First-principles data

Q: What does PBEsol give for the (010) surface of Y6AsSb5 (space group C2/m) (12.8 Å film)?
A: The near-Fermi-level density of states (DOS, window half-width ≈ 0.2 eV) is 0.285 states/eV per atom.